Simulation summary

r²SCAN run on BaYMgO2(BO3) (P4bm) finished: epitaxial strain on silicon (001) at the optimal symmetry-conserving lattice match = 1.8 %, area of the smallest cell lattice-matched to silicon (001) to within 2% = 30 Å², ε_misfit for the best simple lattice match to Si(001) without symmetry breaking = 1.8 %, in-plane strain for the best simple epitaxial match to the silicon (001) substrate = 1.8 %
r²SCAN run on Fe6 Mn1 N2 Pt1 (Fm-3m, cubic) finished: epitaxial strain on silicon (001) at the optimal symmetry-conserving lattice match = 0.4 %, area of the smallest cell lattice-matched to silicon (001) to within 2% = 30 Å², ε_misfit for the best simple lattice match to Si(001) without symmetry breaking = 0.4 %, in-plane strain for the best simple epitaxial match to the silicon (001) substrate = 0.4 %
r2SCAN+rVV10 run on Ba8 H2 O1 Sb4 (I4/mmm, tetragonal) finished: epitaxial strain on silicon (001) at the optimal symmetry-conserving lattice match = 4.9 %, area of the smallest cell lattice-matched to silicon (001) to within 2% = 133 Å², in-plane strain for the best simple epitaxial match to the silicon (001) substrate = 4.9 %
r²SCAN run on Al1 Mn1 Pt2 (I4/mmm, tetragonal) finished: epitaxial strain on silicon (001) at the optimal symmetry-conserving lattice match = 4.4 %, area of the smallest cell lattice-matched to silicon (001) to within 2% = 133 Å², ε_misfit for the best simple lattice match to Si(001) without symmetry breaking = 4.4 %, in-plane strain for the best simple epitaxial match to the silicon (001) substrate = 4.4 %
r²SCAN run on Ge1 Mn2 Ni3 (I4/mmm, tetragonal) finished: epitaxial strain on silicon (001) at the optimal symmetry-conserving lattice match = 1.1 %, area of the smallest cell lattice-matched to silicon (001) to within 2% = 15 Å², ε_misfit for the best simple lattice match to Si(001) without symmetry breaking = 1.1 %, in-plane strain for the best simple epitaxial match to the silicon (001) substrate = 1.1 %
r²SCAN run on BaLuMgO2(BO3) (P4bm) finished: epitaxial strain on silicon (001) at the optimal symmetry-conserving lattice match = 1.1 %, area of the smallest cell lattice-matched to silicon (001) to within 2% = 30 Å², ε_misfit for the best simple lattice match to Si(001) without symmetry breaking = 1.1 %, in-plane strain for the best simple epitaxial match to the silicon (001) substrate = 1.1 %
r²SCAN run on BaSrAlF7 (P4/nmm) finished: epitaxial strain on silicon (001) at the optimal symmetry-conserving lattice match = 2.9 %, ε_misfit for the best simple lattice match to Si(001) without symmetry breaking = 2.9 %, in-plane strain for the best simple epitaxial match to the silicon (001) substrate = 2.9 %